DFT results

Crystal, Symmetry, Case, experiment, Theory, Remark, Result
tin carbide, #58, -, -, rSCAN, -, density of states within about 0.2 eV of the Fermi energy 0.081 states/eV per atom
HgZnSeTe, #160, -, -, DFT-r2SCAN, -, E_form -0.43 eV/atom
Ga₅AlP₄As₂, #8, -, -, DFT-PBEsol, -, E_form -0.39 eV/atom
In4Ga3P6As, R3m, -, -, PET-OMat-S (machine-learned potential), -, single-crystal elastic constant C44 31.00 GPa; Voigt-Reuss-Hill Poisson ratio ν_VRH 0.263; empirically predicted hardness HV 5.239 GPa; longitudinal wave velocity of the polycrystalline aggregate 4.896 km s⁻¹; aggregate shear-wave velocity VS 2.775 km s⁻¹; Debye temperature from elastic constants 316.5 K
B2NP, P3m1, -, -, DFT-PBE, -, electron effective mass m* 0.42 m_e
NbWMo₂Ge₈, #47, -, -, DFT-PBEsol, -, density of states within about 0.4 eV of the Fermi energy 0.292 states/eV per atom
Sc₂CoNbO₆, #12, -, -, DFT-PBE, -, average nearest-neighbor distance at the 6-coordinate Nb site 2.011 Å
4H-silicon, -, -, "Si (phase not stated): smallest direct gap 3.4 eV (4.2 K, at Γ point)", DFT-r2SCAN, -, theoretical Eg (direct) 1.623 eV
KNaTiO₃, #15, uniaxial [010] strain of -1.5%, -, DFT-PBE, doubtful, hole effective mass (harmonic mean over directions) 2.527 m_e
In₂SbAs, #115, (001) in-plane biaxial strain of +1%, -, DFT-PBE, -, unit cell dimension a 4.584 Å; c lattice constant 6.335 Å; density ρ 5.317 g/cm3; average distance from each atom to its closest neighbor 2.758 Å; smallest first-neighbour distance of antimony 2.847 Å; distance from Sb to its farthest first-shell neighbor 2.847 Å
Ag₂In₃, #12, at a pressure of 0.5 GPa, -, optB86b-vdW, -, density of states within about 0.2 eV of the Fermi energy 0.346 states/eV per atom
GaAl₂As₃, #156, (0001) in-plane biaxial strain of +1.2%, -, GFN1-xTB (tight binding), -, wavenumber of the lowest-lying optical phonon at the Brillouin zone centre (negative if imaginary) 44.43 cm^-1
HfZr3S2Se6, Pm, -, -, PBE+D3(BJ), -, unit cell dimension a 6.411 Å; unit-cell edge length b 3.707 Å; c lattice constant 11.98 Å; density ρ 5.773 g/cm3; average distance from each atom to its closest neighbor 2.612 Å; β angle of the conventional unit cell 90.02 deg
LaZnSbS, #129, -, -, SevenNet-l3i5 (machine-learned potential), doubtful: it relaxed to a cell whose proportions differ from the given one's by over 8%, single-crystal elastic constant C44 5.99 GPa; Voigt-Reuss-Hill Poisson ratio ν_VRH 0.437; longitudinal wave velocity of the polycrystalline aggregate 3.240 km s⁻¹; aggregate shear-wave velocity VS 1.082 km s⁻¹; Debye temperature from elastic constants 125.3 K
Li₃Mg₃Ag₂, #38, "+2% (001) biaxial strain, out-of-plane dimension fixed", -, PBE+D4, -, theoretical bandgap 0.00 eV
Ag₃Cu₃Al₂, #6, -, -, PET-OMat-S (machine-learned potential), -, E_form -0.08 eV/atom
SrSc₂TiO₆, #155, -, -, BLYP, -, electron effective mass m* 1.17 m_e
Cs4Cu6Te5, P31m, +0.8% biaxial strain in the (11-20) plane, -, DFT-PBE, -, perpendicular strain ε⊥ along the (112̄0) normal -1.152 %
Cs₃LuCl₃Br₃, #160, at a pressure of 1.5 GPa, -, DFT-PBE, doubtful, hole effective mass (harmonic mean over directions) 2.387 m_e
h-boron nitride, #194, (0001) in-plane biaxial strain of -2%, -, rev-vdW-DF2, doubtful, hole effective mass (harmonic mean over directions) 0.903 m_e
TaW₃Si₈, #139, uniaxial [001] strain of +3%, -, DFT-PBE, -, volume per atom 14.2 Å³/atom
ZrSn₄S₁₀, #164, (0001) in-plane biaxial strain of -1.6%, -, HSE06@PBE, -, theoretical Eg (direct) 2.263 eV
Nb₂WMoS₈, #8, uniaxial [001] strain of -4.5%, -, PBE+D3(BJ), doubtful, density of states within about 0.4 eV of the Fermi energy 0.450 states/eV per atom
PbSi5C3Ge3, P3m1, -, -, DFT-PBEsol, -, density of states within about 0.4 eV of the Fermi energy 0.270 states/eV per atom